Computed values

Within ωB97M(2) with measured sublimation enthalpies, the reaction MoOCl3(g) + 3/2 HCHO(g) → Mo(s) + CO2(g) + 1/2 CO(g) + 3 HCl(g) (remark: the same calculation in ωB97M-V missed its lab check) is found to have a reaction enthalpy at 298 K of -0.75 eV. the (213̄3) twin boundary of HCP Ti was studied in LDA + Landauer transport (remark: the same calculation in r2SCAN missed its lab check; a lower structure may exist; may depend on the cell's size; its magnetic state is unsure), where its specific resistance equals 2.21 fΩ m², its mean electron reflection probability equals 59.0 % and its Landauer conductance per area equals 0.2669 ×10¹⁵ S/m². Within transition-state theory on optB88-vdW//r2SCAN+rVV10, the reaction [C4H7O]* + Mo(NtBu)2(NMe2)2 → NMe2* + [C4H7O]Mo(NtBu)2(NMe2)* (Mo(NtBu)2(NMe2)2 = bis(tert-butylimido)bis(dimethylamido)molybdenum) at a full inhibitor layer of butanal (bound by butanal → C4H7O* + ½ H2; 5.6 per nm²), less one molecule per cell, on pristine (100) surface of TiN (1.78 nm² slab cell, gas phase at 10 Pa) (remark: not checked against measurements; an unconfirmed saddle; with estimated vibrations) is found to have a Arrhenius activation energy of the reaction from the adsorbed state (250 °C) of 2.25 eV, a log10 of the rate constant of the reaction from the adsorbed state in s⁻¹ (250 °C) of -13.1 and a log10 of the reaction probability per collision (250 °C) of -23.5. Within LC-ωPBE-D3(BJ)/SMD//B3LYP-D4, the aqueous cleavage of the Si-O bond of Si(CH2SiH3)(OH)2-OSiH3 (a cluster model of a low-k film or a silane's monolayer) by H3PO4 (with 3 extra explicit water molecules and 1 M etchant, via an associative route) (remark: this method missed its lab check) is found to have a Gibbs energy of the reactant complex relative to the separated reactants (25 °C) of 16.0 kJ/mol, a Gibbs energy of the first transition state relative to the separated reactants (Si-O forms, 25 °C) of 65.1 kJ/mol, a Gibbs energy of the first intermediate relative to the separated reactants (adduct, 25 °C) of 60.4 kJ/mol, a Gibbs energy of the second transition state relative to the separated reactants (H transfer, 25 °C) of 63.6 kJ/mol, a Gibbs energy of the second intermediate relative to the separated reactants (adduct, 25 °C) of 64.7 kJ/mol and a Gibbs energy of the third transition state relative to the separated reactants (Si-O breaks and 2 H transfers, 25 °C) of 82.5 kJ/mol. Within transition-state theory on r2SCAN+rVV10, (2,4-dimethylpentadienyl)(ethylcyclopentadienyl)ruthenium adsorbed on a full inhibitor layer of bis(dimethylamino)dimethylsilane (bound by SiMe2(NMe2)2 + H* → SiC4H12N* + C2H7N; 2.1 per nm²) on amorphous SiO₂ with 4.1 OH/nm² (1.45 nm² slab cell, gas phase at 10 Pa) (remark: not checked against measurements; one patch of a glass that a learned potential made; the slab has a lower form; with estimated vibrations) is found to have a log10 of the equilibrium fractional coverage by the intact molecule, ignoring reactions (250 °C) of -8.1. Within rev-vdW-DF2, Ru(PF₃)₄* → Ru(PF₃)₃* + PF₃* on Al-terminated RuAl(100) (remark: this method missed its lab check) is found to have an activation barrier from the adsorbed reactant of 1.05 eV. Within r2SCAN + T-matrix and Boltzmann transport, Mg at a substitutional site (MgGe) in germanium-I (defect charge -2, concentration 1e20 cm⁻³, carrier-phonon scattering not included) (remark: this method missed its lab check on dopants that give free carriers) is found to have a mean phonon-defect scattering rate (0.5 THz) of 0.090 ns⁻¹, a mean phonon-defect scattering rate (1 THz) of 1.8 ns⁻¹, a mean phonon-defect scattering rate (1.5 THz) of 18 ns⁻¹, a mean phonon-defect scattering rate (2 THz) of 130 ns⁻¹, a mean phonon-defect scattering rate (3 THz) of 55 ns⁻¹ and a mean phonon-defect scattering rate (4 THz) of 10 ns⁻¹. Within a mean-field microkinetic model on r2SCAN+rVV10//rev-vdW-DF2 (worse than guessing on published processes), thermal ALD of Ir on Ir(211) from IrCp(CO)2, then O2 (doses: 10 Pa for 2 s then 100 Pa for 10 s, with 5 s purges) (remark: this model missed its lab check; every site acts as a step edge in the model; the precursor already loosens a ligand as it lands; the model has no sink for the precursor's carbon, so any that stays limits growth; no sign that the precursor is stable) is found to have a highest temperature of the ALD window (scanned from 50 to 400 °C) of 400 °C. Cu on Ge's site in zinc-blende GeSi (space group F-43m) (ordered model, charge -1) was studied in r²SCAN (remark: rough, as its electronic state depends on the k-points), where its displacement of Cu from the lattice site equals 0.05 Å. Within HISS, Cl on O's site in amorphous In-Ga-Zn oxide (In:Ga:Zn = 4:2:3) (at an O site originally bonded to In at 2.05 Å, In at 2.10 Å, In at 2.11 Å) (remark: a learned potential made the glass; not checked against measurements; one site in one model; includes a lasting rearrangement of the glass) is found to have a transition level below conduction band (+1/-1) of -0.55 eV. Within r²SCAN, hydrogen interstitial (H_i) in a-In-Ga-Zn-O with In:Ga:Zn = 1:3:6 (charge state -1, H–Zn bond lengths 1.69, 1.91 and 2.00 Å, nearest H–O distance 2.58 Å) (remark: a learned potential made the glass; this method's wavenumbers just missed their lab check) is found to have a highest harmonic wavenumber of H of 1260 cm-1 and a Bader charge of H of -0.45 e. MoCl5 adsorbed on a full inhibitor layer of pinacolborane (bound by HBpin + H* → BC6H12O2* + H2; 1.7 per nm²), less one molecule per cell, on amorphous Si₃N₄ with 4.3×10¹⁴ cm⁻² NH₂ and 4.3×10¹⁴ cm⁻² NH (1.16 nm² slab cell, gas phase at 10 Pa) was studied in transition-state theory on HSE06-D3(BJ)//r2SCAN+rVV10 (remark: not checked against measurements; one patch of a glass that a learned potential made; the slab has a lower form; with estimated vibrations), where its log10 of the equilibrium fractional coverage by the intact molecule, ignoring reactions (400 °C) equals -3.6. Interstitial P in zinc-blende InP (space group F-43m) (charge +1) was studied in r²SCAN (remark: such values missed their lab check, which had only other elements; one k-point can split like atoms by about 0.3 eV), where its initial-state In 3d binding-energy shift from the perfect crystal (mean over 2 atoms 4.0 Å from the defect's centre) equals 0.54 eV, its initial-state In 3d binding-energy shift from the perfect crystal (mean over 2 atoms 4.2 Å from the defect's centre) equals 0.16 eV, its initial-state In 3d binding-energy shift from the perfect crystal (mean over 2 atoms 4.4 Å from the defect's centre) equals 0.16 eV, its initial-state In 3d binding-energy shift from the perfect crystal (one atom 4.5 Å from the defect's centre) equals 0.36 eV, its initial-state In 3d binding-energy shift from the perfect crystal (mean over 2 atoms 4.6 Å from the defect's centre) equals 0.25 eV and its initial-state P 2p binding-energy shift from the perfect crystal (mean over 2 atoms 4.6 Å from the defect's centre) equals 0.23 eV. the second transition state in the aqueous cleavage of the Si-N bond of Si(OH)3-NH2 (a cluster model of silicon nitride) by OH⁻ (1 further explicit water, etchant at 1 mol/L, associative path; at this point: H transfer) was studied in B3LYP-D4/C-PCM, where its Si-N distance (bond to the leaving group) equals 1.899 Å and its magnitude of the imaginary frequency equals 1021 cm-1. aniline adsorbed on bare monoclinic HfO2(001) (molecularly adsorbed at 0.95 per nm²) was studied in RPA+rSE@PBEsol//r2SCAN+rVV10 (remark: not checked against measurements; the surface is metastable, as it has a lower form), where its adsorption energy (negative if bound) equals -1.69 eV. Within r2SCAN+rVV10, an Al atom occupying a Mo lattice site (AlMo) in 3R-molybdenum disulphide (space group R3m) is found to have a distance from the Al atom to its nearest neighbour, S (charge -3) of 2.38 Å and a displacement of the Al atom from the lattice site (charge -3) of 0.01 Å.